rev-vdW-DF2 gives a bilayer of MoSSe (S-Mo-Se from the bottom) on MoSSe (Se-Mo-S from the bottom) sliding from AbA BcB to AbA CaC stacking (under a vertical pressure of 8 GPa, sites lettered from the bottom, anions in capitals) (remark: not checked against measurements; sensitive to the choice of valence shells) a sliding barrier of 62.12 meV per unit cell, a sliding barrier per area of 6.885 meV/Å² and a peak interlayer shear stress of 1841 MPa.

PBEsol predicts that the band of the antisymmetric N-H stretch of NH2 bonded to two Mo (2 modes per cell) at the reacting site after the step N2H4 → NH2* + NH2* (N2H4 dissociates at its N-N bond) on pristine Mo(110) slab (1.1 nm² cell) (remark: the product may have lower forms) has a mean length of the stretching bonds of 1.027 Å.